Computed values

SiO2(101) (α-cristobalite) with a surface hydroxyl density of 4.9 nm⁻² in the form of single silanols, etch step (*NH)3SiF + CH3F(g) → (*NH)2SiF2 + *NH(CH3) (CH3F breaking the Si-N back bond; NH in place of three of the site's O neighbours), 1.63 nm² cell by rev-vdW-DF2//r2SCAN+rVV10 (remark: r2SCAN+rVV10 missed its lab check on barriers) => activation barrier (from the adsorbed state) 2.48 eV, transition-state energy (relative to the separated reactants) 2.15 eV, reverse barrier 2.57 eV
bare monoclinic HfO2(-111), P atom (bonded to 3 H, and to Hf of the surface) of intact adsorbed PH3, coverage 0.76 per nm² by HSE06 ΔSCF on r2SCAN+rVV10 geometries (remark: not checked against measurements) => core-level P 2p3/2 binding-energy shift (relative to P bonded to 3 H in gaseous PH3) -0.32 eV
glassy MgSiO3, one H2 molecule by transition-state theory on rev-vdW-DF2 on r2SCAN+rVV10 geometries (remark: not checked against measurements; a learned potential made the glass; uncertain by an order of magnitude or more; a real film may be far more permeable; in some cells counted from a lower form of the glass, or a lower path may be missing) => log10 of the permeability in mol/(m s Pa) (dilute gas, 25 °C, median over 5 cells) -38.9, log10 of the permeability in mol/(m s Pa) (dilute gas, 200 °C, median over 5 cells) -29.6, log10 of the permeability in mol/(m s Pa) (dilute gas, 400 °C, median over 5 cells) -24.9, log10 of the permeability in mol/(m s Pa) (dilute gas, 900 °C, median over 5 cells) -20.0
bixbyite In2O3, substitutional manganese impurity at the indium site (MnIn), in its lowest form at each charge by r²SCAN (remark: its two charges lie on unlike sites or axes; one charge would lose its carrier to a band; not checked against measurements) => transition level above valence band (+1/0) 1.74 eV, pressure coefficient of the transition level's height above the valence band (+1/0) 28 meV/GPa, pressure coefficient of the transition level's depth below the conduction band (+1/0) 6 meV/GPa
metathesis reaction MoCl4 + Si2H6 → MoHCl3 + SiH3SiH2Cl in the gas phase by ωB97M-V//ωB97X-D3(BJ) (remark: not checked against measurements) => activation enthalpy at 298 K (from separated reactants, triplet path) 88.7 kJ/mol
inward diffusion of Cl at the Al-terminated RuAl(100) surface, 1.4 Cl atoms/nm², from its most stable site on the surface to that up to 2.15 Å deep by RPBE on rescaled rev-vdW-DF2 geometries (remark: not checked against measurements; a lower route may have been missed; the saddle leads to a state with a displaced host atom) => overall barrier (without zero-point energy) 7.75 eV
zinc-blende InAs (space group F-43m), interstitial P, with the pure elements as reservoirs by HSE06 (remark: a lower state may be missing; not checked against measurements) => formation energy with Fermi level in mid gap 2.47 eV, most stable charge with Fermi level in mid gap 1 e, formation energy with Fermi level at valence band top (charge +1) 2.26 eV
m-phase ZrO2 (P21/c) with a titanium content of 18.8% of all cations, stress-free, one quasi-random Zr26Ti6O64 cell by r2SCAN+rVV10 => mean Bader charge of Ti 2.34 e, mean Bader charge of Zr 2.68 e, mean Bader charge of O -1.31 e
gas-phase dissociation AsMe2Ph⁺ → AsMe2 + Ph⁺ by ωB97M-V//ωB97X-D3(BJ) (remark: not checked against measurements) => dissociation energy at 0 K 3.59 eV
surface-bound MoOI3 on (10-11)-oriented hexagonal MoSi2 with silicon termination by optB88-vdW//rev-vdW-DF2 (remark: the same calculation in rev-vdW-DF2 missed its lab check on binding energies; the surface itself rearranges) => harmonic free energy of adsorption at 10 Pa (200 °C) -2.11 eV, harmonic free energy of adsorption at 10 Pa (300 °C) -1.79 eV, harmonic free energy of adsorption at 10 Pa (400 °C) -1.48 eV
gas-phase reaction In(nBu)Cl2 → InHCl2 + C4H8, C4H8: 1-butene by r2SCAN-D4//PBE0-D3(BJ) (remark: not checked against measurements) => reaction enthalpy at 298 K 113.3 kJ/mol
Sn at the Σ9 (114)[1-10] symmetric tilt grain boundary in bcc Mo, 1.19 solute atoms per nm² by r²SCAN (remark: this method missed its lab check) => segregation energy from its most stable site in bulk Mo (negative if bound) (most stable site) -1.23 eV